According to r2SCAN on HSE06 geometries, the Ge_La–Y_La pair in hexagonal La2O3 in #164 (charge 0, spin 1/2, about Cs symmetry, nucleus: La with 7 O at 2.34 to 2.70 Å, 3.45 Å from the atom with the most spin, mean of 2 alike) (remark: this charge is never the stable one; the isotropic part lacks core polarization) has an A_iso(¹³⁹La) of 17.0 MHz and a b(¹³⁹La) (A∥ = a_iso + 2b) of 0.77 MHz.